DFT results

MoAg (Pmma) by GGA-PBEsol -> volume 15.8 Å³ per atom
ordered Ge<sub>0.25</sub>Si<sub>0.75</sub>O<sub>2</sub> (P3), at p = 1.5 GPa by PET-OMAD-S+D3(BJ) (machine-learned potential) -> volume 15.2 Å³ per atom
Al<sub>6</sub>N<sub>5</sub>P (P3m1), -1% (0001) biaxial strain by r²SCAN -> volume 11.6 Å³ per atom
Ta5WC6 (Cmmm) by PET-OMAD-S (machine-learned potential) -> volume 10.8 Å³ per atom